At the GGA-PBEsol level, a neutral Cd vacancy (site 3 of 4) in Cd4Zn4STe7 (P1) (32-atom cell, from the pure elements) (remark: doubtful: it includes the strain energy of another functional's geometry) shows an energy of formation of 2.4 eV.
According to Tersoff (force field), a neutral Vac_Ge center (site 2 of 2) in R8 germanium (32 atoms per supercell, pure elements as reference) (remark: doubtful: it relaxed to a cell whose proportions differ from the given one's by over 8%) has an energy of formation of 2.2 eV.